| Formula | Symmetry | Theory | Result |
|---|---|---|---|
| cubic Cr6GaAl | Pm-3, no. 200 | r2SCAN | interband ε2 (0.5 eV) 46; interband ε2 (0.75 eV) 37; interband ε2 (1 eV) 22; interband ε2 (1.25 eV) 16; interband ε2 (1.5 eV) 19; interband ε2 (2 eV) 18 |
| tetragonal CaIrGa6 | P4/mmm, no. 123 | r2SCAN | absorption of a small sphere in water (400 to 700 nm) 16 μm²/μm³; absorption of a small sphere in water (700 to 1350 nm) 4.9 μm²/μm³ |
| tetragonal FeIn(AsO4)2 | I-4m2, no. 119 | r2SCAN+U | mean spins with what they induce (Fe) 5 μB |
| C10H8ClN3O2Zn | P-1 | r2SCAN+rVV10 | quadrupole coupling size (Cl) 20.2 MHz; highest NQR line (Cl) 10.1 MHz |